Calculated properties

| Crystal | Symmetry | Functional | Density of states within about 0.2 eV of the Fermi level [states/eV per atom] |
|---|---|---|---|
| AlNb₅W₄ | No. 123 | r²SCAN+SOC | 0.468 |